Calculated properties

Calculations on MoHf₃N in No. 221 with DFT (PBEsol) (remark: without LO-TO splitting) yield a highest optical phonon frequency at Γ of 573 1/cm.

With DFT (PBEsol), we obtain for CsGeSbI₆ in No. 149 (remark: without LO-TO splitting) a highest optical phonon frequency at Γ of 167 1/cm.

Calculations on Hg₂GeSiAs₄ in No. 82 (+2% uniaxial strain along [001], other dimensions held) with DFT (PBEsol) (remark: without LO-TO splitting) yield a highest optical phonon frequency at Γ of 351 1/cm.

Calculations on AlGa₃PAs₃ in No. 160 with r2SCAN meta-GGA (remark: without LO-TO splitting) yield a highest optical phonon frequency at Γ of 384 1/cm.